Computed values

We ran DFT (r2SCAN) on Ag4Cu2Ga (space group I4/mmm) and found that its DOS within ~0.2 eV of EF is 0.259 states/eV per atom.
When LiSnAs (space group #166) (-2% biaxial strain in the (10-10) plane) is calculated with SOGGA (remark: without LO-TO splitting), the maximum zone-center phonon frequency (no LO-TO splitting) is 354 1/cm.
When alpha-cristobalite GeO2 (+3% biaxial strain in the (110) plane, other dimensions held) is calculated with BLYP, the elastic strain energy is 3.380 meV/atom and the direction-averaged in-plane stress σip (positive for tension) is 1.342 GPa.
When MgCd3Te4 (space group #38) is calculated with vdW-DF, the formation energy is -0.56 eV/atom.